Calculated properties

With DFT-r2SCAN, we obtain for Zr₄Co₂In₃Ga₂ [P2/m, #10] a heat of formation of -0.44 eV per atom.

Calculations on Ni₄GaAl₃ [P4/mmm, #123] with DFT-r2SCAN yield a Re(ε) at 633 nm of 1.4 and an imaginary relative permittivity (2nk) at 633 nm of 6.6.

Calculations on Ta₃Mo₂Rh [P4/mmm, #123] with DFT-r2SCAN (remark: metallic, and in good metals electrons carry most of the heat) yield a Wiedemann–Franz electronic thermal conductivity at 300 K of 28 W/m·K, a K/μ of 3.21, a compressional wave velocity of 4.95 km/s, a speed of sound (transverse waves) of 2.32 km/s, an average sound velocity of 2.61 km/s, a characteristic Debye temperature Θ of 306 K and a minimum lattice thermal conductivity κ_min of 0.83 W/m·K.

With r2SCAN+U+rVV10, we obtain for NaSn2VBr8 [P2/m] a d_NN(V–Br) of 2.52 Å, a d_NN(Sn–Br) of 2.83 Å and a d_NN(Na–Br) of 2.84 Å.